Calculated properties

interstitial H near the interface of SiO2 on 4H-SiC(11-20), 2.2 Å into the amorphous SiO2 from interface 1, bonded to 1 O at charge +1, bonded to 1 O at charge -1 | r2SCAN meta-GGA (remark: one site in one model; one charge is only metastable; includes a wider rearrangement of the stack; the defect moves or rebonds away from this site; the H stays a proton, with its electrons on the stack's own atoms; its depth differs with its charge; the same calculation in HSE06 missed its lab check) | transition level above valence band of 4H-SiC (+1/0) 3.32 eV
interstitially incorporated C close to where the Al2O3 film meets the 4H-SiC(0001) substrate, 5.4 Å into the 4H-SiC from interface 2, the C face, (000-1), of 4H-SiC against Al2O3, bonded to 1 C + 2 Si at charge +2, bonded to 4 Si at charge -2 | r2SCAN meta-GGA (remark: one site in one model; its depth differs with its charge; the same calculation in HSE06 missed its lab check) | transition level above valence band of 4H-SiC (+2/+1) 0.49 eV | transition level above valence band of 4H-SiC (0/-1) 2.24 eV